The band of the torsion of OH bonded to Si (one mode per cell) at the reacting site before the step O-H* + O-MoOCl3* → (O)2MoOCl2* + HCl (earlier: MoOCl4 binds at O-H and loses Cl as HCl) on amorphous SiO2 with 4.1 OH/nm² (1.5 nm² supercell) was studied in rev-vdW-DF2 (remark: not checked against measurements; one small patch, and a learned potential made the glass; less sure, as it couples to atoms that were held), where its out-of-plane IR intensity per cell equals 12 km/mol.